Simulation summary

formula & space group & case & functional & remark & result & observed \\
\hline
NiSi (nickel monosilicide) & Pnma & (011) slab, outer planes as cut: Ni2/Ni2/Si2/Si2 at depths of 0.0/0.4/1.1/2.1 Å, axes: 5.2 × 3.4 × 5.6 Å & rev-vdW-DF2 & not checked against measurements & WF 4.81 eV & NiSi (Pnma): work function = 4.82 eV \\
a-Al$_{2}$O$_{3}$/a-In$_{3}$GaZn$_{2}$O$_{8}$ stack & - & In atom (bonded to 5 O at 2.06 to 2.27 Å; 3.3 Å from the defect's centre; 6.6 Å into the amorphous In3GaZn2O8 from the interface) at an O vacancy with added 2 H (charge +2; 6.0 Å into the amorphous In3GaZn2O8 from the interface) in a stack & hybrid DFT (HSE06) & one small model of the interface; includes a wider rearrangement of the stack; the passivant doesn't stay bonded at the defect & q_In (IAO, ground state) 1.15 e & - \\